First-principles data

## La2SbO2 (space group I4/mmm)
r2SCAN meta-GGA results
average Bader charge of La: 1.98 e
average Bader charge of Sb: -1.25 e
average Bader charge of O: -1.35 e

## MnFeIrAl (space group F-43m)
r2SCAN meta-GGA results
average Bader charge of Mn: 0.71 e
average Bader charge of Fe: -0.20 e
average Bader charge of Ir: -2.50 e
average Bader charge of Al: 1.99 e

## tantalum monoboride (space group Cmcm)
r2SCAN meta-GGA results
average Bader charge of Ta: 1.14 e
average Bader charge of B: -1.14 e

## Ca3PtSn3Ge2 (space group P-62m)
r2SCAN meta-GGA results
average Bader charge of Ca: 1.38 e
average Bader charge of Pt: -1.40 e
average Bader charge of Sn: -0.08 e
average Bader charge of Ge: -1.26 e

## LaAuZn11 (space group C2/m)
r2SCAN meta-GGA results
average Bader charge of La: 1.40 e
average Bader charge of Au: -1.03 e
average Bader charge of Zn: -0.03 e

## AlSn4Se6 (space group P1)
r2SCAN+rVV10 results
average Bader charge of Al: 2.22 e
average Bader charge of Sn: 0.96 e
average Bader charge of Se: -1.01 e

## La2PtIn (space group Cmcm)
r2SCAN meta-GGA results
average Bader charge of La: 1.37 e
average Bader charge of Pt: -1.80 e
average Bader charge of In: -0.94 e

## BaPb2GeCl8 (space group P2/m)
r2SCAN+rVV10 results
average Bader charge of Ba: 1.61 e
average Bader charge of Pb: 1.38 e
average Bader charge of Ge: 1.23 e
average Bader charge of Cl: -0.70 e

## TaP2O7 (space group P21)
r2SCAN meta-GGA results
average Bader charge of Ta: 2.75 e
average Bader charge of P: 3.90 e
average Bader charge of O: -1.51 e

## BaCr(PO4)2 (space group C2/m)
r2SCAN+U results
average Bader charge of Ba: 1.72 e
average Bader charge of Cr: 2.19 e
average Bader charge of P: 3.88 e
average Bader charge of O: -1.46 e

## C22H24N6O12Zn2 (space group P-1)
r2SCAN+rVV10 results
average Bader charge of N: -1.00 e
average Bader charge of H: 0.29 e
average Bader charge of Zn: 1.40 e
average Bader charge of C: 0.52 e
average Bader charge of O: -1.26 e

## Ti4CuGa5 (space group P4/m)
r2SCAN meta-GGA results
average Bader charge of Ti: 1.04 e
average Bader charge of Cu: -0.42 e
average Bader charge of Ga: -0.75 e